DFT results

Compound & Space group & Case & Functional & net magnetic moment μ [Bohr magnetons per atom] \\
\hline
GdOs2Si2 & I4/mmm & (100) surface, 6.2 Å film & hybrid DFT (HSE06) & 1.4 \\
Au1 Br6 Cs2 Mn1 & I4/mmm & - & DFT (r2SCAN) & 0.4 \\
Nb1 O4 V1 & Cmcm & - & DFT-PBEsol & 0.3 \\
Al1 Mn1 Te4 & P2/m & - & optB88-vdW & 0.5 \\